Crystal	Space group	System	Theory	Remark	Result
TaCo2Ga	Fm-3m	Zr substituting for Ta, 1 in 8	PBEsol+DMFT	-	maximum long-time d-shell magnetic moment in the paramagnetic phase 0.497 Bohr magnetons; highest instantaneous on-site magnetic moment of the d electrons 1.458 Bohr magnetons
MgAg₂Cu	I-4m2, No. 119	(100) surface, film 7.9 angstroms in thickness	r²SCAN	-	mean nearest-neighbour distance 2.717 Å; height difference between the highest and lowest nuclei in the film 6.141 Å; minimum distance between any two atoms 2.678 Å
TaTe₄	C2/c, No. 15	aluminum substituting for tantalum (AlTa), 1 in every 6 substituted	GGA-PBEsol	doubtful	substitutional energy 1.30 eV
Hf₂Mn₃Fe	R-3m, No. 166	nickel substituting for manganese (NiMn), 1 in every 12 substituted	GGA-PBEsol	-	substitutional energy 0.03 eV